PBEsol predicts that Ta2CrB2 [#127] has a G of 222 GPa and a modulus of elasticity of 533 GPa.
r2SCAN predicts that Nb7Rh6 [#166] has a G of 107 GPa and a modulus of elasticity of 279 GPa.